We ran DFT-PBEsol on ordered Mg₀.₇₅Zn₀.₂₅O(110) (space group P4/mmm) (10.6 Å film) and found that its electron affinity χ is 2.4 eV.
We ran DFT-PBEsol on a (11-20) slab of AlH₃ (aluminum hydride) (space group R-3c) (8.8 Å film) and found that its electron affinity χ is 4.3 eV.
We ran DFT (LDA) on ordered ZnSe₀.₅Te₀.₅(11-20) (space group P3m1) (10.3 Å film) and found that its electron affinity χ is 4.0 eV.
We ran HSE06@PBE on a sheet of H4CdZnO4 (space group P2/m) (1 layer) and found that its electron affinity χ is 1.6 eV.
We ran HSE06@PBE on ZrSiC₂(11-20) (space group P6₃mc) (8.4 Å film) and found that its electron affinity χ is 2.8 eV.
When a (001) slab of LiScO₂ (lithium scandium oxide) (space group P4₁2₁2) (9.9 Å film) is calculated with DFT-PBEsol, the electron affinity χ is 1.6 eV.
When a (110) slab of TiRuTe (titanium ruthenium telluride) (space group F-43m) (10.7 Å film) is calculated with DFT-HSE06, the electron affinity χ is 3.5 eV.
We ran DFT-r2SCAN on the (100) surface of GeSi3 (space group Pmn21) (5.9 Å film, hydrogen-capped) and found that its electron affinity χ is 2.9 eV.